## zinc-blende BP, oxygen on the phosphorus site (O_P), neutral, 1 unpaired electron, 1e20 defects/cm³, 300 K, relaxation-time approximation
HSE06 (partly with r2SCAN force constants) + T-matrix and Boltzmann transport results
remark: the same calculation in r2SCAN missed its lab check; leaves out scattering by the defect's spin or reorientation; from a small supercell, whose images affect the defect strongly
phonon frequency at 50% cumulative lattice thermal conductivity: 4.1 THz
phonon mean free path ℓ at which the normalised accumulated κ is 50%: 650 nm

## bixbyite In2O3 (space group Ia-3, cubic), rhodium on the indium site (Rh_In), S6-symmetric In site, neutral, 1e20 defects/cm³, 300 K, relaxation-time approximation
r2SCAN + T-matrix and Boltzmann transport results
remark: this method missed its lab check
phonon frequency at 50% cumulative lattice thermal conductivity: 1.5 THz
phonon mean free path ℓ at which the normalised accumulated κ is 50%: 120 nm

## β-Ga2O3, sodium on the gallium site (Na_Ga), octahedral Ga site, charge -2, no free-carrier scattering, 1e20 defects/cm³, 300 K, relaxation-time approximation
HSE06 (partly with r2SCAN force constants) + T-matrix and Boltzmann transport results
remark: the same calculation in r2SCAN missed its lab check on dopants that give free carriers; the defect's scattering is probably a little low
phonon frequency at 50% cumulative lattice thermal conductivity: 2.1 THz
phonon mean free path ℓ at which the normalised accumulated κ is 50%: 77 nm

## diamond (C), substitutional rhodium atom (Rh_C), charge +1, no free-carrier scattering, 1e20 defects/cm³, 300 K, relaxation-time approximation
HSE06 (partly with r2SCAN force constants) + T-matrix and Boltzmann transport results
remark: the same calculation in r2SCAN missed its lab check on dopants that give free carriers; from a small supercell, whose images affect the defect strongly
phonon frequency at 50% cumulative lattice thermal conductivity: 12 THz
phonon mean free path ℓ at which the normalised accumulated κ is 50%: 180 nm

## Ge, substitutional molybdenum atom (Mo_Ge), neutral, 2 unpaired electrons, 1e20 defects/cm³, 300 K, relaxation-time approximation
HSE06 (partly with r2SCAN force constants) + T-matrix and Boltzmann transport results
remark: the same calculation in r2SCAN missed its lab check; leaves out scattering by the defect's spin or reorientation; from a small supercell, whose images affect the defect strongly
phonon frequency at 50% cumulative lattice thermal conductivity: 1.1 THz
phonon mean free path ℓ at which the normalised accumulated κ is 50%: 740 nm

## ZnInGaO4 (space group R3m, rhombohedral), zirconium on the zinc site (Zr_Zn), ordered model, charge +2, no free-carrier scattering, 1e20 defects/cm³, 300 K, relaxation-time approximation
PBEsol (partly with r2SCAN force constants) + T-matrix and Boltzmann transport results
remark: the same calculation in r2SCAN missed its lab check on dopants that give free carriers; the defect's scattering is probably a little low; the real, disordered material conducts heat much less well
phonon frequency at 50% cumulative lattice thermal conductivity: 1.5 THz
phonon mean free path ℓ at which the normalised accumulated κ is 50%: 220 nm

## GaAs, lithium interstitial defect (Li_i), charge +1, no free-carrier scattering, 1e20 defects/cm³, 300 K, relaxation-time approximation
PBEsol (partly with r2SCAN force constants) + T-matrix and Boltzmann transport results
remark: the same calculation in r2SCAN missed its lab check on dopants that give free carriers; the defect's scattering is probably a little low
phonon frequency at 50% cumulative lattice thermal conductivity: 1.5 THz
phonon mean free path ℓ at which the normalised accumulated κ is 50%: 260 nm

## GaSb, aluminum on the gallium site (Al_Ga), neutral, 1e20 defects/cm³, 300 K, relaxation-time approximation
HSE06 (partly with r2SCAN force constants) + T-matrix and Boltzmann transport results
remark: the same calculation in r2SCAN missed its lab check
phonon frequency at 50% cumulative lattice thermal conductivity: 1.2 THz
phonon mean free path ℓ at which the normalised accumulated κ is 50%: 640 nm

## corundum (Al2O3), magnesium on the aluminum site (Mg_Al), charge -1, no free-carrier scattering, 1e20 defects/cm³, 300 K, relaxation-time approximation
PBEsol (partly with r2SCAN force constants) + T-matrix and Boltzmann transport results
remark: the same calculation in r2SCAN missed its lab check on dopants that give free carriers; the defect's scattering is probably a little low
phonon frequency at 50% cumulative lattice thermal conductivity: 4.8 THz
phonon mean free path ℓ at which the normalised accumulated κ is 50%: 51 nm

## zinc-blende GeSi (space group F-43m), Co on Ge's site, ordered model, charge -1, no free-carrier scattering, 1e20 defects/cm³, 300 K, relaxation-time approximation
r2SCAN + T-matrix and Boltzmann transport results
remark: this method missed its lab check on dopants that give free carriers; rough, as its electronic state depends on the k-points; the real, disordered material conducts heat much less well; rough, as its distortion may be an artifact of one k-point
phonon frequency at 50% cumulative lattice thermal conductivity: 2.4 THz
phonon mean free path ℓ at which the normalised accumulated κ is 50%: 90 nm

## BN (space group F-43m, cubic), carbon on the nitrogen site (C_N), charge -1, no free-carrier scattering, 1e20 defects/cm³, 300 K, relaxation-time approximation
HSE06 (partly with r2SCAN force constants) + T-matrix and Boltzmann transport results
remark: the same calculation in r2SCAN missed its lab check on dopants that give free carriers; the defect's scattering is probably a little low
phonon frequency at 50% cumulative lattice thermal conductivity: 11 THz
phonon mean free path ℓ at which the normalised accumulated κ is 50%: 330 nm

## 4H-SiC, magnesium interstitial defect (Mg_i), 4H polytype, charge +2, no free-carrier scattering, 1e20 defects/cm³, 300 K, relaxation-time approximation
HSE06 (partly with r2SCAN force constants) + T-matrix and Boltzmann transport results
remark: the same calculation in r2SCAN missed its lab check on dopants that give free carriers; the defect's scattering is probably a little low; from a small supercell, whose images affect the defect strongly
phonon frequency at 50% cumulative lattice thermal conductivity: 3.8 THz
phonon mean free path ℓ at which the normalised accumulated κ is 50%: 1100 nm

## tetragonal rutile SnO2, hafnium on the tin site (Hf_Sn), neutral, 1e20 defects/cm³, 300 K, relaxation-time approximation
r2SCAN + T-matrix and Boltzmann transport results
remark: this method missed its lab check
phonon frequency at 50% cumulative lattice thermal conductivity: 2.9 THz
phonon mean free path ℓ at which the normalised accumulated κ is 50%: 66 nm

## AlN, arsenic on the nitrogen site (As_N), charge +2, 2 unpaired electrons, no free-carrier scattering, 1e20 defects/cm³, 300 K, relaxation-time approximation
HSE06 (partly with r2SCAN force constants) + T-matrix and Boltzmann transport results
remark: the same calculation in r2SCAN missed its lab check on dopants that give free carriers; the defect's scattering is probably a little low; leaves out scattering by the defect's spin or reorientation; rough, as its electronic state depends on the k-points
phonon frequency at 50% cumulative lattice thermal conductivity: 6.3 THz
phonon mean free path ℓ at which the normalised accumulated κ is 50%: 38 nm

## Si, substitutional titanium atom (Ti_Si), neutral, 1e20 defects/cm³, 300 K, relaxation-time approximation
r2SCAN + T-matrix and Boltzmann transport results
remark: this method missed its lab check
phonon frequency at 50% cumulative lattice thermal conductivity: 1.5 THz
phonon mean free path ℓ at which the normalised accumulated κ is 50%: 1400 nm

## cubic BAs (space group F-43m, cubic), magnesium on the boron site (Mg_B), charge -1, no free-carrier scattering, 1e20 defects/cm³, 300 K, relaxation-time approximation
PBEsol (partly with r2SCAN force constants) + T-matrix and Boltzmann transport results
remark: the same calculation in r2SCAN missed its lab check on dopants that give free carriers
phonon frequency at 50% cumulative lattice thermal conductivity: 2.3 THz
phonon mean free path ℓ at which the normalised accumulated κ is 50%: 270 nm